DFT results

Q: What does TPSS give for Al4PN2As in Amm2 (remark: doubtful: it includes the strain energy of another functional's geometry)?
A: The energy of mixing from Al4P3As and Al4N3As in the Amm2 structure is 77.53 meV/atom.